[r²SCAN] a-InGaZnO4 at a low density of 4.75 g/cm³, O atom (bonded to 3 Ga; 3.39 Å from the defect) at an O vacancy (charge 0; the missing O was bonded to 1 In, 1 Ga and 1 Zn; nearest metals In at 1.5 Å, Zn at 1.7 Å, Ga at 2.7 Å, Zn at 2.9 Å and Zn at 3.5 Å) (remark: not checked against measurements; a learned potential made the glass; includes a lasting rearrangement of the glass; with the core hole its sign may differ): initial-state O 1s core-level binding energy shift relative to the O average in the defect-free film = 0.06 eV, initial-state contribution to the O 1s binding energy shift, referenced to the same atom with no defect present = -0.45 eV